Relaxed structures from a DFT study of an O vacancy near the interface of GeO2 on Ge(001)

They can include metastable forms and reference structures, such as a clean host or a free molecule. Learned potentials proposed many of the starting structures, and made any amorphous part.

A periodic cell (Ge124H6O62, charge -1, net moment 1 μB), relaxed in r2SCAN:
192
Lattice="11.3532 0 0 0 11.3532 0 0.4811 -0.3806 28.5721" pbc="T T T"
O 1.289 0.911 0.003
O 5.017 4.685 0.034
Ge 5.44 6.43 0.124
H 4.345 9.347 0.122
O 5.806 0.512 0.599
O 3.115 2.756 0.81
O 8.543 8.237 0.795
H 11.212 5.49 1.236
Ge 7.231 1.38 1.281
Ge 10.186 4.32 1.298
Ge 2.048 7.429 1.29
Ge 9.738 9.477 1.297
Ge 1.914 1.62 1.498
Ge 4.247 3.953 1.472
Ge 3.882 9.169 1.55
Ge 7.405 7.12 1.652
Ge 0.175 8.385 2.639
Ge 0.135 2.809 2.73
Ge 2.958 5.61 2.731
Ge 3.035 11.179 2.75
Ge 8.607 11.213 2.651
Ge 5.897 2.758 2.81
Ge 8.755 5.501 2.894
Ge 5.774 8.408 2.934
Ge 10.085 1.283 4.079
Ge 4.475 1.263 4.178
Ge 1.546 4.191 4.182
Ge 10.141 7.022 4.194
Ge 1.496 9.864 4.155
Ge 7.2 9.919 4.218
Ge 7.243 4.177 4.266
Ge 4.397 6.911 4.269
Ge 3.02 2.745 5.542
Ge 8.688 2.699 5.573
Ge 0.17 5.595 5.637
Ge 2.943 8.412 5.577
Ge 8.677 8.465 5.56
Ge 0.099 11.26 5.591
Ge 5.847 -0.061 5.691
Ge 5.811 5.541 5.697
Ge 1.568 1.337 6.962
Ge 10.091 4.143 7.005
Ge 7.265 7.03 6.997
Ge 4.392 9.821 7.009
Ge 10.062 9.846 7.047
Ge 7.286 1.339 7.074
Ge 4.399 4.11 7.074
Ge 1.578 7 7.059
Ge 2.973 -0.089 8.393
Ge 0.171 2.739 8.424
Ge 8.667 5.587 8.398
Ge 5.834 8.418 8.434
Ge 11.494 8.416 8.45
Ge 8.673 -0.092 8.493
Ge 5.85 2.732 8.48
Ge 2.996 5.57 8.473
Ge 4.391 1.303 9.845
Ge 7.267 4.193 9.847
Ge 1.586 9.84 9.833
Ge 10.123 1.329 9.879
Ge 1.568 4.144 9.886
Ge 4.438 6.994 9.876
Ge 10.068 6.982 9.857
Ge 7.231 9.834 9.889
Ge 8.706 2.799 11.248
Ge 0.194 -0.118 11.273
Ge 5.771 -0.111 11.282
Ge 3.01 2.723 11.298
Ge 5.844 5.562 11.295
Ge 11.488 5.57 11.281
Ge 3.016 8.444 11.261
Ge 8.657 8.398 11.293
Ge 7.202 1.4 12.569
Ge 1.584 7.013 12.637
Ge 1.622 1.263 12.719
Ge 4.418 4.158 12.731
Ge 7.232 6.979 12.728
Ge 10.125 9.815 12.676
Ge 10.102 4.166 12.751
Ge 4.38 9.84 12.772
Ge 8.624 -0.03 13.884
Ge 5.851 2.728 14.139
Ge 11.569 2.69 14.089
Ge 2.963 5.606 14.085
Ge 11.579 8.392 14.127
Ge 8.676 5.609 14.164
Ge 5.783 8.377 14.151
Ge 2.989 -0.11 14.274
Ge 7.319 9.867 15.317
Ge 10.062 1.247 15.372
Ge 1.629 4.121 15.498
Ge 4.525 1.268 15.649
Ge 7.258 4.169 15.567
Ge 4.275 7.022 15.618
Ge 10.179 6.968 15.57
Ge 1.554 9.782 15.727
Ge 9.168 8.95 16.58
Ge 10.889 10.771 16.735
Ge 8.943 2.879 16.784
Ge 6.028 -0.222 16.903
Ge 3.343 3.037 16.917
Ge 11.352 5.265 16.897
Ge 5.639 5.46 16.886
O 10.101 4.087 17.321
Ge 2.954 8.403 17.274
O 4.489 4.26 17.538
H 6.909 0.624 17.82
H 0.579 5.625 18.245
O 6.396 6.428 18.182
O 8.407 8.832 18.194
O 8.465 2.146 18.335
O 10.799 0.164 18.362
O 2.548 2.444 18.389
Ge 4.707 9.719 18.388
O 2.099 7.43 18.57
O 10.687 7.496 19.345
O 3.959 11.073 19.258
O 6.741 3.888 19.563
O 5.511 8.734 19.641
Ge 9.204 8.396 19.684
O 1.112 9.742 19.676
Ge 8.251 3.007 19.831
Ge 6.364 7.211 19.751
Ge 0.973 8.003 19.796
Ge 11.079 10.792 19.918
Ge 2.62 2.943 20.06
O 9.635 4.001 20.179
O 3.85 4.154 20.309
O 1.123 3.742 20.43
O 7.966 7.455 20.458
O 9.723 9.843 20.532
Ge 5.514 4.393 20.727
Ge 3.98 0.215 20.92
O 5.647 6.123 20.937
O 11.507 0.725 20.978
O 2.872 1.549 21.077
O 8.05 1.903 21.169
O 5.611 0.695 21.329
Ge 10.973 3.891 21.295
O 1.291 7.582 21.461
O 3.51 10.212 21.901
Ge 6.582 1.9 22.128
O 10.92 5.438 22.052
O 5.892 3.514 22.194
O 10.711 2.758 22.587
O 5.694 8.399 22.57
Ge 11.234 1.097 22.666
Ge 0.462 6.729 22.764
O 10.015 0.03 23.246
Ge 4.435 9.482 23.186
O 10.479 7.576 23.561
O 1.277 0.956 23.708
O 3.42 2.768 23.668
O 7.732 6.431 23.682
O 6.988 1.51 23.761
Ge 6.136 7.167 23.768
O 1.737 6.237 23.858
O 4.694 6.129 23.961
H 3.926 3.49 24.059
O 3.241 8.61 24.115
O 5.044 10.818 24.134
Ge 2.083 2.204 24.641
Ge 9.278 6.75 24.572
Ge 3.205 6.918 24.558
O 7.945 10.331 24.629
Ge 6.58 0.072 24.663
Ge 9.54 -0.285 24.911
O 0.995 3.539 24.887
O 10.069 5.279 25.081
O 6.043 8.228 25.172
O 10.572 9.798 25.489
H 9.511 0.947 25.792
Ge 11.206 4.273 25.99
O 8.793 7.725 25.953
O 2.74 1.488 26.09
O 6.452 0.629 26.315
O 3.096 6.67 26.288
Ge 7.144 7.986 26.5
O 1.742 10.108 26.519
O 10.272 3.019 26.74
O 11.8 7.688 26.874
Ge 11.533 9.411 26.874
Ge 2.653 0.1 27.134
O 6.647 6.425 27.117
O 0.859 5.069 27.202
Ge 1.722 6.594 27.43
O 4.219 10.733 27.433
O 6.894 9.378 27.528
Ge 5.953 10.889 27.579
Ge 8.936 3.411 27.973
O 10.754 9.889 28.367
O 8.63 1.66 28.521

A periodic cell (Ge124H6O62, charge -1, net moment 1 μB), relaxed in r2SCAN:
192
Lattice="11.3532 0 0 0 11.3532 0 0.4811 -0.3806 28.5721" pbc="T T T"
H 4.358 9.219 0.105
O 5.023 4.832 0.154
O 5.804 0.391 0.617
O 3.162 2.826 0.818
O 8.563 8.206 0.786
H 11.039 5.443 0.96
Ge 1.981 7.403 1.238
Ge 9.75 9.451 1.298
Ge 7.125 1.35 1.351
Ge 1.96 1.649 1.425
Ge 4.257 4.03 1.548
Ge 10.102 4.361 1.505
Ge 3.814 9.132 1.518
Ge 7.406 7.133 1.688
Ge 8.607 11.202 2.631
Ge 0.15 2.765 2.717
Ge 0.176 8.374 2.657
Ge 3.044 11.179 2.696
Ge 2.91 5.645 2.756
Ge 5.861 2.769 2.882
Ge 5.709 8.383 2.884
Ge 8.727 5.624 3.053
Ge 10.067 1.268 4.084
Ge 1.507 9.874 4.139
Ge 4.437 1.248 4.197
Ge 1.527 4.191 4.189
Ge 7.184 9.878 4.175
Ge 7.248 4.168 4.324
Ge 4.384 6.905 4.287
Ge 10.197 7.061 4.298
Ge 2.994 2.734 5.553
Ge 8.705 2.693 5.602
Ge 2.949 8.426 5.58
Ge 8.666 8.482 5.587
Ge 0.111 11.263 5.587
Ge 5.805 5.545 5.723
Ge 0.195 5.59 5.693
Ge 5.846 11.266 5.671
Ge 1.555 1.336 6.988
Ge 10.097 4.143 7.04
Ge 7.261 7.034 7.021
Ge 4.394 9.823 7.024
Ge 7.281 1.321 7.07
Ge 4.381 4.109 7.082
Ge 1.602 7.012 7.086
Ge 10.062 9.864 7.057
Ge 2.976 -0.083 8.407
Ge 8.671 5.598 8.419
Ge 8.68 -0.08 8.508
Ge 0.179 2.745 8.455
Ge 5.848 2.73 8.473
Ge 3.013 5.586 8.497
Ge 0.148 8.43 8.457
Ge 5.836 8.425 8.455
Ge 4.395 1.311 9.857
Ge 10.127 1.337 9.902
Ge 1.578 4.16 9.906
Ge 7.265 4.194 9.852
Ge 4.448 7.002 9.904
Ge 10.08 6.994 9.872
Ge 1.593 9.847 9.851
Ge 7.239 9.844 9.903
Ge 0.205 -0.106 11.29
Ge 5.782 -0.096 11.294
Ge 3.023 2.739 11.312
Ge 8.717 2.819 11.259
Ge 5.857 5.569 11.311
Ge 11.505 5.592 11.299
Ge 8.669 8.412 11.305
Ge 3.027 8.459 11.282
Ge 7.215 1.417 12.577
Ge 1.632 1.282 12.733
Ge 1.599 7.027 12.667
Ge 7.247 6.991 12.739
Ge 10.136 9.825 12.695
Ge 4.43 4.17 12.752
Ge 10.113 4.187 12.764
Ge 4.391 9.856 12.787
Ge 8.634 -0.013 13.891
Ge 5.875 2.745 14.15
Ge 11.583 2.715 14.104
Ge 2.979 5.619 14.112
Ge 0.239 8.409 14.15
Ge 8.695 5.633 14.18
Ge 5.801 8.394 14.159
Ge 3.008 -0.084 14.283
Ge 7.334 9.883 15.328
Ge 10.068 1.269 15.376
Ge 1.643 4.135 15.531
Ge 7.275 4.192 15.581
Ge 4.299 7.045 15.633
Ge 10.191 6.985 15.599
Ge 4.553 1.282 15.655
Ge 1.568 9.816 15.734
Ge 9.182 8.975 16.597
Ge 10.899 10.802 16.742
Ge 8.951 2.893 16.801
Ge 6.044 -0.212 16.92
Ge 3.384 3.048 16.921
Ge 11.361 5.278 16.926
Ge 5.663 5.484 16.908
O 10.124 4.082 17.348
Ge 2.971 8.436 17.264
O 4.509 4.285 17.554
H 6.926 0.631 17.837
O 6.435 6.401 18.235
O 8.403 8.879 18.208
O 8.436 2.159 18.346
H 0.576 5.644 18.278
O 10.785 0.223 18.359
O 2.669 2.39 18.408
Ge 4.719 9.727 18.404
O 2.099 7.469 18.551
O 10.693 7.562 19.33
O 3.958 11.072 19.285
O 6.694 3.851 19.618
O 1.117 9.806 19.632
Ge 9.21 8.45 19.694
O 5.495 8.717 19.66
Ge 8.226 3.005 19.848
Ge 6.385 7.216 19.785
Ge 0.982 8.067 19.77
Ge 11.084 10.847 19.908
Ge 2.656 2.97 20.049
O 9.602 4.006 20.172
O 1.101 3.697 20.294
O 3.81 4.257 20.323
O 7.983 7.505 20.483
O 9.737 9.898 20.541
Ge 5.481 4.403 20.77
Ge 3.997 0.217 20.941
O 11.527 0.777 20.969
O 5.712 6.121 21.002
O 3.007 1.645 21.141
O 8.052 1.933 21.223
Ge 10.997 3.933 21.217
O 5.651 0.601 21.379
O 1.315 7.689 21.441
O 10.961 5.537 21.837
O 3.474 10.242 21.935
Ge 6.568 1.869 22.146
O 5.749 3.429 22.213
O 10.831 2.861 22.575
O 5.695 8.438 22.595
Ge 11.29 1.175 22.656
Ge 0.454 6.78 22.683
Ge 4.391 9.469 23.2
O 10.037 0.168 23.275
O 10.446 7.635 23.436
O 1.404 0.995 23.587
O 7.718 6.431 23.596
Ge 6.114 7.149 23.735
O 6.907 1.508 23.806
O 1.682 6.206 23.782
H 3.83 3.285 23.948
O 4.684 6.099 23.867
O 2.895 3.492 24.068
O 3.216 8.544 24.093
O 5.018 10.763 24.202
Ge 9.272 6.772 24.44
Ge 3.176 6.829 24.485
O 7.967 10.328 24.555
Ge 6.571 0.023 24.671
Ge 1.931 2.209 24.748
O 10.171 5.296 24.765
Ge 9.529 -0.242 24.905
O 6.05 8.1 25.219
O 11.769 2.88 25.282
O 10.581 9.853 25.472
H 9.415 0.947 25.837
O 2.901 1.352 25.924
O 8.832 7.657 25.896
Ge 10.96 4.276 25.958
O 3.039 6.566 26.204
O 6.495 0.522 26.345
Ge 7.189 7.86 26.512
O 1.758 10.057 26.53
O 9.616 3.48 26.741
O 11.755 7.648 26.74
Ge 11.533 9.373 26.835
Ge 2.704 0.053 27.074
O 0.76 4.999 27.051
O 6.748 6.288 27.131
Ge 1.653 6.524 27.328
O 4.237 10.658 27.449
O 6.933 9.264 27.531
Ge 5.977 10.766 27.588
Ge 8.921 3.484 28.357
O 10.793 9.834 28.358
O 1.819 0.646 28.46
O 8.36 1.802 28.547
Ge 7.084 5.24 28.521

A periodic cell (Ge124H6O62, charge -2), relaxed in r2SCAN:
192
Lattice="11.3532 0 0 0 11.3532 0 0.4811 -0.3806 28.5721" pbc="T T T"
H 4.383 9.208 0.139
O 4.989 4.825 0.163
O 5.786 0.366 0.608
O 3.146 2.806 0.825
O 8.547 8.177 0.789
H 11.026 5.413 0.932
Ge 1.975 7.383 1.209
Ge 7.106 1.326 1.35
Ge 9.744 9.416 1.294
Ge 1.96 1.62 1.451
Ge 10.09 4.335 1.491
Ge 3.806 9.104 1.541
Ge 4.231 4.018 1.563
Ge 7.393 7.115 1.71
Ge 8.605 11.184 2.622
Ge 0.144 2.751 2.72
Ge 0.182 8.352 2.653
Ge 3.065 11.162 2.707
Ge 2.891 5.641 2.768
Ge 5.852 2.758 2.882
Ge 5.708 8.375 2.902
Ge 8.731 5.604 3.051
Ge 10.061 1.249 4.085
Ge 1.508 9.861 4.138
Ge 4.435 1.24 4.211
Ge 1.522 4.174 4.198
Ge 7.188 9.865 4.181
Ge 7.248 4.152 4.325
Ge 4.382 6.887 4.296
Ge 10.196 7.05 4.296
Ge 2.998 2.729 5.559
Ge 8.709 2.682 5.602
Ge 2.95 8.416 5.58
Ge 8.673 8.475 5.589
Ge 0.119 11.258 5.586
Ge 5.814 5.535 5.727
Ge 0.196 5.584 5.697
Ge 5.855 11.26 5.676
Ge 1.557 1.33 6.996
Ge 10.099 4.137 7.043
Ge 7.266 7.027 7.027
Ge 4.398 9.816 7.025
Ge 7.288 1.316 7.077
Ge 4.384 4.103 7.089
Ge 1.605 7.006 7.092
Ge 10.069 9.858 7.058
Ge 2.986 -0.082 8.409
Ge 8.683 5.601 8.422
Ge 8.695 -0.08 8.51
Ge 0.191 2.748 8.457
Ge 5.859 2.732 8.476
Ge 3.027 5.591 8.5
Ge 0.162 8.434 8.459
Ge 5.846 8.424 8.457
Ge 4.407 1.311 9.86
Ge 10.14 1.34 9.906
Ge 1.59 4.165 9.91
Ge 7.275 4.198 9.854
Ge 4.457 7.007 9.911
Ge 10.095 6.997 9.876
Ge 1.605 9.848 9.857
Ge 7.249 9.846 9.906
Ge 0.224 -0.097 11.294
Ge 5.799 -0.087 11.296
Ge 3.041 2.747 11.312
Ge 8.738 2.832 11.257
Ge 5.873 5.577 11.313
Ge 11.527 5.606 11.304
Ge 8.686 8.422 11.307
Ge 3.047 8.473 11.29
Ge 7.235 1.429 12.574
Ge 1.651 1.293 12.738
Ge 1.616 7.041 12.677
Ge 7.263 7.001 12.74
Ge 10.154 9.835 12.699
Ge 4.447 4.178 12.756
Ge 10.131 4.199 12.768
Ge 4.406 9.87 12.796
Ge 8.657 0.006 13.888
Ge 0.254 2.734 14.106
Ge 5.904 2.76 14.147
Ge 3.001 5.633 14.116
Ge 8.719 5.652 14.181
Ge 0.26 8.427 14.159
Ge 5.823 8.41 14.159
Ge 3.035 -0.06 14.292
Ge 7.357 9.899 15.325
Ge 10.089 1.288 15.376
Ge 1.666 4.15 15.539
Ge 7.298 4.211 15.581
Ge 10.209 7.001 15.608
Ge 4.32 7.062 15.634
Ge 4.582 1.305 15.661
Ge 1.587 9.843 15.74
Ge 9.203 8.996 16.599
Ge 8.976 2.916 16.803
Ge 10.915 10.826 16.751
Ge 6.071 -0.197 16.92
Ge 3.422 3.077 16.922
Ge 11.385 5.296 16.931
Ge 5.688 5.506 16.908
Ge 2.99 8.458 17.257
O 10.158 4.089 17.367
O 4.527 4.325 17.578
H 6.952 0.629 17.852
O 6.478 6.408 18.237
O 8.408 8.905 18.207
O 8.441 2.169 18.34
H 0.598 5.665 18.283
O 10.778 0.259 18.366
O 2.715 2.393 18.405
Ge 4.74 9.739 18.395
O 2.117 7.506 18.561
O 10.704 7.6 19.311
O 3.97 11.077 19.281
O 6.675 3.835 19.614
O 1.116 9.85 19.631
Ge 9.216 8.471 19.689
O 5.509 8.724 19.657
Ge 8.211 2.998 19.847
Ge 6.402 7.226 19.782
Ge 0.988 8.11 19.763
Ge 11.074 10.877 19.912
Ge 2.657 2.97 20.043
O 1.083 3.672 20.247
O 9.578 4.008 20.18
O 3.796 4.263 20.353
O 7.997 7.52 20.485
O 9.736 9.915 20.547
Ge 5.476 4.408 20.771
Ge 3.989 0.218 20.937
O 11.489 0.805 20.982
O 5.721 6.127 20.992
O 2.99 1.639 21.134
O 8.04 1.926 21.224
Ge 10.998 3.943 21.19
O 5.638 0.609 21.386
O 1.3 7.748 21.442
O 10.983 5.569 21.745
O 3.464 10.237 21.922
Ge 6.558 1.875 22.153
O 5.761 3.444 22.217
O 10.855 2.904 22.576
O 5.685 8.435 22.586
Ge 11.266 1.204 22.67
Ge 0.443 6.791 22.65
Ge 4.373 9.457 23.19
O 9.986 0.237 23.297
O 10.425 7.616 23.414
O 1.388 0.984 23.58
O 7.698 6.414 23.559
O 1.675 6.18 23.718
Ge 6.095 7.13 23.711
O 6.877 1.508 23.815
O 4.666 6.079 23.821
H 3.786 3.304 24.133
O 2.837 3.477 24.141
O 3.199 8.521 24.07
O 4.994 10.75 24.196
Ge 9.25 6.741 24.409
Ge 3.155 6.801 24.451
O 7.942 10.325 24.54
Ge 6.543 0.015 24.67
O 10.128 5.245 24.693
Ge 1.875 2.172 24.786
Ge 9.495 -0.235 24.917
O 6.03 8.057 25.209
O 11.673 2.788 25.285
O 10.569 9.862 25.439
H 9.358 0.923 25.882
Ge 10.884 4.227 25.917
O 8.812 7.628 25.865
O 2.851 1.316 25.953
O 3.006 6.509 26.155
O 6.465 0.501 26.346
Ge 7.174 7.826 26.501
O 1.734 10.017 26.531
O 11.723 7.607 26.617
O 9.512 3.492 26.709
Ge 11.504 9.322 26.797
O 0.707 4.948 26.973
Ge 2.677 0.003 27.097
O 6.747 6.258 27.136
Ge 1.602 6.476 27.279
O 4.219 10.608 27.424
O 6.933 9.244 27.502
Ge 5.956 10.732 27.585
O 10.77 9.765 28.326
Ge 8.885 3.468 28.358
O 1.812 0.59 28.494
O 8.339 1.78 28.543
Ge 7.056 5.223 28.547

A periodic cell (Ge124H6O62, charge -2), relaxed in r2SCAN:
192
Lattice="11.3532 0 0 0 11.3532 0 0.4811 -0.3806 28.5721" pbc="T T T"
O 1.364 0.972 0.005
H 4.3 9.341 0.047
O 4.894 4.954 0.159
O 5.704 0.542 0.618
O 8.676 8.199 0.728
O 3.217 2.749 0.856
H 11.297 5.132 1.018
Ge 7.154 1.365 1.321
Ge 7.534 6.874 1.286
Ge 2.068 7.391 1.294
Ge 9.796 9.437 1.331
Ge 2.043 1.584 1.525
Ge 4.303 4.016 1.506
Ge 10.246 4.077 1.45
Ge 3.955 9.086 1.498
Ge 8.614 11.167 2.635
Ge 5.885 8.154 2.709
Ge 0.23 8.349 2.671
Ge 3.136 11.093 2.729
Ge 2.954 5.574 2.771
Ge 0.281 2.699 2.857
Ge 5.919 2.771 2.867
Ge 8.832 5.491 2.854
Ge 10.127 1.199 4.102
Ge 7.206 9.755 4.102
Ge 4.527 1.213 4.189
Ge 4.462 6.873 4.233
Ge 10.23 6.934 4.204
Ge 1.573 9.825 4.161
Ge 1.623 4.141 4.268
Ge 7.353 4.154 4.264
Ge 8.73 8.395 5.516
Ge 8.749 2.646 5.582
Ge 3.094 2.683 5.585
Ge 3.022 8.365 5.567
Ge 0.149 11.188 5.608
Ge 5.919 11.183 5.633
Ge 0.234 5.545 5.689
Ge 5.876 5.5 5.674
Ge 1.606 1.289 6.976
Ge 7.34 1.254 7.045
Ge 10.138 4.094 7.028
Ge 7.316 6.992 6.988
Ge 4.446 9.781 7.008
Ge 10.104 9.77 7.042
Ge 4.482 4.065 7.081
Ge 1.657 6.958 7.073
Ge 0.221 2.697 8.444
Ge 8.709 5.549 8.403
Ge 5.888 8.381 8.434
Ge 3.022 11.222 8.397
Ge 5.919 2.666 8.47
Ge 3.072 5.526 8.48
Ge 0.197 8.365 8.452
Ge 8.732 11.208 8.487
Ge 4.439 1.268 9.847
Ge 7.316 4.145 9.848
Ge 1.631 9.802 9.837
Ge 10.168 1.286 9.886
Ge 1.626 4.111 9.892
Ge 10.117 6.942 9.863
Ge 4.495 6.958 9.886
Ge 7.282 9.8 9.893
Ge 5.82 -0.14 11.287
Ge 3.061 2.691 11.307
Ge 8.759 2.767 11.255
Ge 5.899 5.525 11.3
Ge 11.541 5.539 11.288
Ge 3.065 8.413 11.265
Ge 8.705 8.367 11.299
Ge 0.243 11.202 11.282
Ge 7.245 1.38 12.576
Ge 1.625 6.995 12.648
Ge 1.665 1.236 12.729
Ge 4.463 4.137 12.74
Ge 7.278 6.951 12.735
Ge 10.166 9.79 12.686
Ge 10.15 4.14 12.758
Ge 4.424 9.814 12.778
Ge 8.664 -0.05 13.892
Ge 0.258 2.668 14.1
Ge 5.898 2.716 14.149
Ge 3.007 5.591 14.093
Ge 0.264 8.376 14.143
Ge 8.729 5.595 14.169
Ge 5.826 8.353 14.158
Ge 3.034 -0.134 14.283
Ge 7.355 9.848 15.326
Ge 10.093 1.236 15.386
Ge 1.667 4.111 15.503
Ge 4.565 1.256 15.649
Ge 7.302 4.171 15.575
Ge 4.306 7.016 15.633
Ge 10.214 6.958 15.59
Ge 1.585 9.773 15.746
Ge 9.207 8.949 16.599
Ge 8.979 2.88 16.796
Ge 10.925 10.777 16.759
Ge 3.386 3.028 16.91
Ge 11.396 5.256 16.907
Ge 5.68 5.464 16.897
Ge 6.062 11.122 16.907
O 10.165 4.058 17.341
Ge 2.971 8.39 17.299
O 4.545 4.239 17.531
H 6.943 0.606 17.831
O 6.412 6.442 18.207
O 8.43 8.857 18.209
H 0.625 5.626 18.253
O 10.819 0.198 18.379
O 8.459 2.182 18.354
O 2.595 2.445 18.393
Ge 4.711 9.738 18.389
O 2.131 7.429 18.62
O 3.948 -0.25 19.242
O 10.701 7.521 19.346
O 6.714 3.92 19.582
O 5.528 8.767 19.645
O 1.133 9.758 19.627
Ge 9.229 8.432 19.701
Ge 8.239 3.065 19.834
Ge 6.385 7.249 19.765
Ge 0.984 8.025 19.818
Ge 11.125 10.822 19.931
Ge 2.634 3.018 20.038
O 9.612 4.071 20.177
O 3.803 4.301 20.251
O 1.094 3.747 20.365
O 7.982 7.503 20.478
O 9.763 9.878 20.546
Ge 5.469 4.449 20.718
Ge 3.997 0.262 20.898
O 11.62 0.723 21.002
O 5.675 6.166 20.965
O 3.018 1.693 21.111
O 8.046 1.985 21.194
O 5.657 0.66 21.297
Ge 10.972 3.949 21.273
O 1.238 7.684 21.509
O 3.462 10.297 21.892
O 10.934 5.509 21.993
Ge 6.552 1.925 22.099
O 5.728 3.48 22.157
O 10.728 2.791 22.543
O 5.642 8.494 22.544
Ge 11.34 1.159 22.68
Ge 11.73 6.817 22.795
Ge 4.38 9.559 23.184
O 10.189 0.03 23.296
O 10.349 7.676 23.51
O 1.446 1.14 23.633
O 7.656 6.493 23.619
Ge 6.074 7.255 23.736
O 6.91 1.607 23.755
O 4.642 6.209 23.907
O 1.631 6.336 23.909
H 3.825 3.433 24.082
O 2.881 3.63 24.101
O 3.187 8.667 24.087
O 5.003 10.907 24.11
Ge 9.17 6.822 24.546
Ge 3.154 6.967 24.541
O 7.92 10.444 24.517
Ge 6.539 0.154 24.66
Ge 1.894 2.378 24.812
Ge 9.52 -0.242 24.901
O 10.125 5.395 24.89
O 6.008 8.307 25.14
O 11.717 3.054 25.276
H 9.47 1.021 25.742
O 10.35 9.783 25.652
O 2.845 1.583 26.046
O 8.619 7.573 26.032
Ge 10.955 4.419 26.101
O 6.39 0.745 26.293
O 3.109 6.771 26.271
O 1.592 10.37 26.366
Ge 6.99 8.052 26.568
O 0.506 7.792 26.861
Ge 11.524 9.501 26.904
O 0.918 5.128 27.026
Ge 2.654 0.192 27.091
O 9.718 3.725 27.079
O 4.189 10.737 27.337
Ge 1.744 6.644 27.408
O 6.976 9.591 27.398
O 6.198 6.849 27.502
Ge 5.912 -0.367 27.561
Ge 6.887 5.132 27.84
Ge 10.082 2.175 28.06
O 8.321 1.844 28.542
O 10.912 9.934 28.48
